- HgIn$_2$F$_2$ (I4/mmm): DFT-r2SCAN field gradient Vzz (In) -6.60 ×10²¹ V/m², field gradient's asymmetry (In) 0.00, quadrupole coupling size (In) 123 MHz, highest NQR line (In) 20.5 MHz, field gradient Vzz (F) 0.78 ×10²¹ V/m², field gradient's asymmetry (F) 0.00
- Hg2AuInS4 (I-42m): r2SCAN+rVV10 electrons per atom (filled shells, Hg 5d) 9.9, band centre from the Fermi level (filled shells, Hg 5d) -6.97 eV, electrons per atom (filled shells, Au 5d) 9.7, band centre from the Fermi level (filled shells, Au 5d) -3.01 eV, electrons per atom (filled shells, In 5s) 1.0, band centre from the Fermi level (filled shells, In 5s) -7.27 eV